First-principles data

DFT (r2SCAN) gives marcasite LiO2 (space group Pnnm, No. 58) an E_f of -0.99 eV atom⁻¹.
DFT (r2SCAN) gives cubic P3 Sc4 (space group I-43d, No. 220) (temperature: 1000, phases: crystal) a DFT-MD volume of the crystalline solid at 1000 K of 18.62 Å^3/atom.
r²SCAN+rVV10 predicts that (H2S)2(As4S4) (space group P-1) has a B_0 of 10 GPa.
DFT (r2SCAN) gives the (100) surface of Hf4TaN5 (space group I4/m) an E_surf of 2.06 J/m².